* wurtzite ZnO, Mo replacing Zn (Mo$_{Zn}$), N↑ − N↓ equivalent to 1 μB at q = +3 and 2 μB at q = +2: DFT (r2SCAN) (remark: such barriers missed their lab check, and real ones can be far lower) classical capture barrier from the configuration-coordinate curves (hole capture at charge +2) 0.08 eV
* tetragonal SrTiO$_3$ [No. 140], Ru replacing Ti (Ru$_{Ti}$), N↑ − N↓ equivalent to 1 μB at q = -1 and 0 μB at q = -2: DD-r2SCAN (remark: the carrier changes its orbital on the way; depends on the cell's size; may include a distortion of the host itself; from an extrapolated curve; such barriers missed their lab check, and real ones can be far lower) classical capture barrier from the configuration-coordinate curves (hole capture at charge -2) 2.26 eV
* α-Al$_2$O$_3$, H interstitial complexed with Hf replacing Al (H$_{i}$–Hf$_{Al}$), N↑ − N↓ equivalent to 0 μB at q = 0 and 1 μB at q = -1: hybrid DFT (HSE06) (remark: such barriers missed their lab check, and real ones can be far lower) classical capture barrier from the configuration-coordinate curves (electron capture at charge 0) 0.06 eV, Marcus capture barrier (electron capture at charge 0) 0.06 eV
* rutile SnO$_2$, C replacing O (C$_{O}$), magnetic moment 0 μB in charge state +4 and 1 μB in charge state +3, metastable configuration in charge states +4 and +3: HISS (remark: it has rearranged away from the named sites; one charge is never the lowest (negative U); the same atoms are lower as another defect; an unsure charge correction; from an extrapolated curve; such barriers missed their lab check, and real ones can be far lower) classical capture barrier from the configuration-coordinate curves (electron capture at charge +4) 0.00 eV, Marcus capture barrier (electron capture at charge +4) 0.00 eV, Marcus capture barrier (hole capture at charge +3) 0.20 eV
* cubic diamond (C), H interstitial complexed with S on a lattice site (H$_{i}$–S$_{C}$), N↑ − N↓ equivalent to 0 μB at q = +1 and 1 μB at q = 0: DD-r2SCAN (remark: from an extrapolated curve; such barriers missed their lab check, and real ones can be far lower) classical capture barrier from the configuration-coordinate curves (electron capture at charge +1) 1.17 eV
* hexagonal La$_2$O$_3$ [No. 164], N replacing O (N$_{O}$), N↑ − N↓ equivalent to 0 μB at q = +5 and 1 μB at q = +4: hybrid DFT (HSE06) (remark: an unsure charge correction; the host also self-traps holes; such barriers missed their lab check, and real ones can be far lower) classical capture barrier from the configuration-coordinate curves (hole capture at charge +4) 0.02 eV, Marcus capture barrier (hole capture at charge +4) 0.03 eV
* ordered Hf$_{0.5}$Zr$_{0.5}$O$_2$ [No. 7], Ag replacing Hf (Ag$_{Hf}$), N↑ − N↓ equivalent to 1 μB at q = 0 and 0 μB at q = -1: hybrid DFT (HSE06) (remark: from an extrapolated curve; such barriers missed their lab check, and real ones can be far lower) classical capture barrier from the configuration-coordinate curves (electron capture at charge 0) 1.66 eV
* wurtzite AlN, Al on the N site (Al$_{N}$), N↑ − N↓ equivalent to 1 μB at q = -1 and 0 μB at q = -2: DD-r2SCAN (remark: such barriers missed their lab check, and real ones can be far lower) classical capture barrier from the configuration-coordinate curves (electron capture at charge -1) 0.18 eV, Marcus capture barrier (electron capture at charge -1) 0.16 eV
* monoclinic HfO$_2$ [No. 14], Sn replacing Hf complexed with C replacing O (Sn$_{Hf}$–C$_{O}$), O site in a shell of 4 Hf, mean radius 2.20 Å, charge states -1 and -2 with net moments of 1 μB and 0 μB respectively: DFT (r2SCAN) (remark: one charge is never the lowest (negative U); such barriers missed their lab check, and real ones can be far lower) classical capture barrier from the configuration-coordinate curves (electron capture at charge -1) 0.49 eV, Marcus capture barrier (electron capture at charge -1) 0.49 eV
* bixbyite In2O3 [Ia-3], Re on In's site, on the In site with 6 O neighbours at a mean 2.19 Å, net spin 1 μB at charge +3 and 2 μB at charge +2: HISS (remark: such barriers missed their lab check, and real ones can be far lower) classical capture barrier from the configuration-coordinate curves (electron capture at charge +3) 0.06 eV, Marcus capture barrier (electron capture at charge +3) 0.07 eV
* CuAu-I ordered In$_{0.5}$Ga$_{0.5}$As, Ag replacing Ga (Ag$_{Ga}$), N↑ − N↓ equivalent to 0 μB at q = 0 and 1 μB at q = -1: DD-r2SCAN (remark: the spin is unsure; such barriers missed their lab check, and real ones can be far lower) classical capture barrier from the configuration-coordinate curves (electron capture at charge 0) 0.76 eV, Marcus capture barrier (electron capture at charge 0) 1.02 eV, classical capture barrier from the configuration-coordinate curves (hole capture at charge -1) 0.12 eV, Marcus capture barrier (hole capture at charge -1) 0.09 eV
* rutile TiO$_2$ [No. 136], Re replacing Ti (Re$_{Ti}$), N↑ − N↓ equivalent to 0 μB at q = +3 and 1 μB at q = +2: DD-r2SCAN (remark: depends on the cell's size; the host also self-traps holes; such barriers missed their lab check, and real ones can be far lower) classical capture barrier from the configuration-coordinate curves (hole capture at charge +2) 0.21 eV, Marcus capture barrier (hole capture at charge +2) 0.22 eV
* diamond cubic Si [No. 227], Cl interstitial complexed with Ge on a lattice site (Cl$_{i}$–Ge$_{Si}$), N↑ − N↓ equivalent to 0 μB at q = +1 and 1 μB at q = 0: DD-r2SCAN (remark: the pair isn't bound at some charges; from an extrapolated curve; such barriers missed their lab check, and real ones can be far lower) classical capture barrier from the configuration-coordinate curves (electron capture at charge +1) 0.02 eV
* monoclinic ZrO2 [P21/c], Ag on Zr's site, net spin 0 μB at charge -1 and 1 μB at charge -2: DD-r2SCAN (remark: such barriers missed their lab check, and real ones can be far lower) classical capture barrier from the configuration-coordinate curves (electron capture at charge -1) 1.39 eV, Marcus capture barrier (electron capture at charge -1) 1.26 eV
* zincblende InP [No. 216], Pd replacing In (Pd$_{In}$), N↑ − N↓ equivalent to 2 μB at q = -1 and 1 μB at q = -2: DD-r2SCAN (remark: the spin is unsure; from an extrapolated curve; such barriers missed their lab check, and real ones can be far lower) classical capture barrier from the configuration-coordinate curves (electron capture at charge -1) 0.00 eV, classical capture barrier from the configuration-coordinate curves (hole capture at charge -2) 1.86 eV
* rutile GeO2 [P42/mnm], Cd on Ge's site, net spin 1 μB at charge -1 and 0 μB at charge -2: DFT (r2SCAN) (remark: such barriers missed their lab check, and real ones can be far lower) classical capture barrier from the configuration-coordinate curves (electron capture at charge -1) 0.26 eV, Marcus capture barrier (electron capture at charge -1) 0.32 eV, Marcus capture barrier (hole capture at charge -2) 0.02 eV
* zincblende GaAs [No. 216], vacancy on the As sublattice complexed with Sn replacing Ga (V$_{As}$–Sn$_{Ga}$), N↑ − N↓ equivalent to 0 μB at q = 0 and 1 μB at q = -1: DFT (r2SCAN) (remark: the same atoms are lower as another defect; such barriers missed their lab check, and real ones can be far lower) classical capture barrier from the configuration-coordinate curves (electron capture at charge 0) 0.04 eV, Marcus capture barrier (electron capture at charge 0) 0.03 eV
* 4H-SiC [P63mc], Mg on Si's site next to interstitial H, on the quasi-cubic site of Si, net spin 1 μB at charge 0 and 0 μB at charge -1: hybrid DFT (HSE06) (remark: from an extrapolated curve; such barriers missed their lab check, and real ones can be far lower) classical capture barrier from the configuration-coordinate curves (hole capture at charge -1) 0.16 eV
* wurtzite GaN, vacancy on the N sublattice complexed with As replacing N (V$_{N}$–As$_{N}$), M$_{tot}$ = 0 μ_B at q = +1, M$_{tot}$ = 1 μ_B at q = 0, metastable state at q = +1: HISS (remark: from an extrapolated curve; such barriers missed their lab check, and real ones can be far lower) classical capture barrier from the configuration-coordinate curves (electron capture at charge +1) 0.00 eV
* low quartz (SiO$_2$), P replacing Si complexed with C replacing O (P$_{Si}$–C$_{O}$), N↑ − N↓ equivalent to 2 μB at q = +1 and 1 μB at q = 0: hybrid DFT (HSE06) (remark: from an extrapolated curve; such barriers missed their lab check, and real ones can be far lower) classical capture barrier from the configuration-coordinate curves (electron capture at charge +1) 1.82 eV
* beta-Si3N4 [P63/m], Mg on Si's site next to Si on N's site, on the N site with 3 Si neighbours at a mean 1.73 Å, net spin 1 μB at charge 0 and 0 μB at charge -1, in a metastable form at charge 0: HISS (remark: it has rearranged away from the named sites; such barriers missed their lab check, and real ones can be far lower) classical capture barrier from the configuration-coordinate curves (electron capture at charge 0) 0.82 eV, Marcus capture barrier (electron capture at charge 0) 0.55 eV, Marcus capture barrier (hole capture at charge -1) 1.86 eV
* InGaZnO4 [P2/m], W on In's site next to a vacancy of Ga, with its cations ordered, on the In site with 6 O neighbours at a mean 2.19 Å, net spin 0 μB at charge 0 and 1 μB at charge -1, in a metastable form at charge 0: DFT (r2SCAN) (remark: the same atoms are lower as another defect; one charge would lose its carrier to a band; such barriers missed their lab check, and real ones can be far lower) classical capture barrier from the configuration-coordinate curves (electron capture at charge 0) 0.42 eV, classical capture barrier from the configuration-coordinate curves (hole capture at charge -1) 0.54 eV
* periclase (MgO), Cd replacing Mg (Cd$_{Mg}$), N↑ − N↓ equivalent to 1 μB at q = +1 and 0 μB at q = 0: DFT (r2SCAN) (remark: one charge would lose its carrier to a band; from an extrapolated curve; such barriers missed their lab check, and real ones can be far lower) classical capture barrier from the configuration-coordinate curves (hole capture at charge 0) 0.19 eV, Marcus capture barrier (hole capture at charge 0) 0.19 eV